At the DD-r²SCANH level, Be3P4O13 [P1] shows an energy by which the lowest direct gap exceeds the band gap with the DD-r2SCANH functional of 0.00 eV. According to DD-r²SCANH with spin-orbit coupling, NaLuHf2O4F4 [I-42m] has an energy by which the lowest direct gap exceeds the band gap with the DD-r2SCANH functional of 0.25 eV. According to DD-r²SCANH with spin-orbit coupling, NaLi2Sb [Fm-3m] has an energy by which the lowest direct gap exceeds the band gap with the DD-r2SCANH functional of 1.31 eV. At the DD-r²SCANH with spin-orbit coupling level, CsNaAs2O6 [C2] shows an energy by which the lowest direct gap exceeds the band gap with the DD-r2SCANH functional of 0.00 eV. According to DD-r²SCANH with spin-orbit coupling, RbLiBeF4 [P31c] has an energy by which the lowest direct gap exceeds the band gap with the DD-r2SCANH functional of 0.00 eV. At the DD-r²SCANH with spin-orbit coupling level, KCu3S2 [C2/m] shows an energy by which the lowest direct gap exceeds the band gap with the DD-r2SCANH functional of 0.08 eV. According to DD-r²SCANH with spin-orbit coupling, NaLuSe2 [R-3m] has an energy by which the lowest direct gap exceeds the band gap with the DD-r2SCANH functional of 1.26 eV. According to DD-r²SCANH with spin-orbit coupling, LiAgTe2F10 [C2] has an energy by which the lowest direct gap exceeds the band gap with the DD-r2SCANH functional of 0.00 eV. According to DD-r²SCANH, MgB2C2 [Pnnm] has an energy by which the lowest direct gap exceeds the band gap with the DD-r2SCANH functional of 0.44 eV. According to DD-r²SCANH with spin-orbit coupling, BaAuTeF [Cmme] has an energy by which the lowest direct gap exceeds the band gap with the DD-r2SCANH functional of 0.01 eV. According to DD-r²SCANH, LiCaN [Pnma] has an energy by which the lowest direct gap exceeds the band gap with the DD-r2SCANH functional of 0.00 eV. According to DD-r²SCANH with spin-orbit coupling, Sr2ScO3Cl [P4/nmm] has an energy by which the lowest direct gap exceeds the band gap with the DD-r2SCANH functional of 0.30 eV. According to DD-r²SCANH with spin-orbit coupling, rhombohedral cesium germanium tribromide [R3m] has an energy by which the lowest direct gap exceeds the band gap with the DD-r2SCANH functional of 0.00 eV. According to DD-r²SCANH with spin-orbit coupling, Rb3AsSe4 [Pnma] has an energy by which the lowest direct gap exceeds the band gap with the DD-r2SCANH functional of 0.00 eV. At the DD-r²SCANH with spin-orbit coupling level, SrAg2SiS4 [I-42m] shows an energy by which the lowest direct gap exceeds the band gap with the DD-r2SCANH functional of 0.54 eV. At the DD-r²SCANH with spin-orbit coupling level, CsTlWO4 [Pnma] shows an energy by which the lowest direct gap exceeds the band gap with the DD-r2SCANH functional of 0.05 eV. According to DD-r²SCANH with spin-orbit coupling, m-hafnia has an energy by which the lowest direct gap exceeds the band gap with the DD-r2SCANH functional of 0.07 eV. According to DD-r²SCANH with spin-orbit coupling, K2PdBr3F [Amm2] has an energy by which the lowest direct gap exceeds the band gap with the DD-r2SCANH functional of 0.00 eV. At the DD-r²SCANH with spin-orbit coupling level, AgAuS [Cmcm] shows an energy by which the lowest direct gap exceeds the band gap with the DD-r2SCANH functional of 0.79 eV. At the DD-r²SCANH with spin-orbit coupling level, RaHfN2 [P4/nmm] shows an energy by which the lowest direct gap exceeds the band gap with the DD-r2SCANH functional of 0.14 eV. According to DD-r²SCANH with spin-orbit coupling, Cs2PdI4 [P4/mmm] has an energy by which the lowest direct gap exceeds the band gap with the DD-r2SCANH functional of 0.34 eV. According to DD-r²SCANH with spin-orbit coupling, lithium barium phosphate (LiBaPO4) [P31c] has an energy by which the lowest direct gap exceeds the band gap with the DD-r2SCANH functional of 0.00 eV. According to DD-r²SCANH with spin-orbit coupling, KLi2TaO4 [Ama2] has an energy by which the lowest direct gap exceeds the band gap with the DD-r2SCANH functional of 0.11 eV. According to DD-r²SCANH with spin-orbit coupling, NaGaTe2 [I-42d] has an energy by which the lowest direct gap exceeds the band gap with the DD-r2SCANH functional of 0.00 eV. At the DD-r²SCANH with spin-orbit coupling level, potassium tetraiodozincate (K2ZnI4) [P21] shows an energy by which the lowest direct gap exceeds the band gap with the DD-r2SCANH functional of 0.00 eV. According to DD-r²SCANH with spin-orbit coupling, Lu3YAc4O12 [P-1] has an energy by which the lowest direct gap exceeds the band gap with the DD-r2SCANH functional of 0.00 eV. At the DD-r²SCANH with spin-orbit coupling level, AgBi2SbO6 [R3] shows an energy by which the lowest direct gap exceeds the band gap with the DD-r2SCANH functional of 0.15 eV. According to DD-r²SCANH with spin-orbit coupling, ScIrS3 [Pnma] has an energy by which the lowest direct gap exceeds the band gap with the DD-r2SCANH functional of 0.02 eV. According to DD-r²SCANH with spin-orbit coupling, Li2SiTeO6 [Pnn2] has an energy by which the lowest direct gap exceeds the band gap with the DD-r2SCANH functional of 0.00 eV. According to DD-r²SCANH with spin-orbit coupling, Ba(BF4)2 [C2/m] has an energy by which the lowest direct gap exceeds the band gap with the DD-r2SCANH functional of 0.02 eV. According to DD-r²SCANH with spin-orbit coupling, Cs3Rb3Au2(N3)4 [C2/m] has an energy by which the lowest direct gap exceeds the band gap with the DD-r2SCANH functional of 0.97 eV. At the DD-r²SCANH with spin-orbit coupling level, KNbWO6 [P41] shows an energy by which the lowest direct gap exceeds the band gap with the DD-r2SCANH functional of 0.01 eV.